With a mean-field microkinetic model on optB88-vdW//rev-vdW-DF2 (worse than guessing on published processes), we obtain for NiSi thermal ALD with an AB sequence of Ni(tmeda)Cl₂ and SiH₂Cl₂ on Ni/Si-terminated NiSi(010) (axes b < a < c) (doses: 10 Pa for 2 s then 100 Pa for 10 s, with 5 s purges, tmeda: tetramethylethylenediamine) (remark: this model missed its lab check; growth from the precursor alone may be false; the model has no sink for the precursor's carbon, so any that stays limits growth; some by-products' volatility is assumed; saturation is unsure, as dense layers rebuild the surface; self-limited growth; the amount may depend on the film's assumed reach; the deposit may be partly another silicide or the metal) a net Ni growth per cycle at 200 °C of 8.8 atoms/nm² and a net Si growth per cycle at 200 °C of 10 atoms/nm².